With r²SCAN on HSE06 geometries, we obtain for B on Mg's site next to Na on Mg's site in MgO [Fm-3m] (charge -1, spin 1/2, about Cs symmetry, nucleus: Mg with 6 O at 2.05 to 2.13 Å and 1 B at 2.53 Å, 2.53 Å from the atom with the most spin, mean of 2 alike) a quadrupole coupling eQVzz/h of ²⁵Mg of -1.57 MHz and a net spin on the atom (in its Voronoi cell) of 0.007 electrons.
Calculations on magnesium on the boron site (Mg(B)) in h-BN (at the measured lattice, charge +1, spin 1, about C3v symmetry, nucleus: Mg with 4 N at 1.99 to 2.11 Å, part of the defect, 1.99 Å from the atom with the most spin) with HSE06 yield a quadrupole coupling eQVzz/h of ²⁵Mg of -12.1 MHz, a field-gradient asymmetry η of 0.00, a net spin on the atom (in its Voronoi cell) of -0.003 electrons, a net s spin on the atom (in its PAW sphere) of -0.006 electrons, a net p spin on the atom (in its PAW sphere) of -0.001 electrons and a net d spin on the atom (in its PAW sphere) of 0.006 electrons.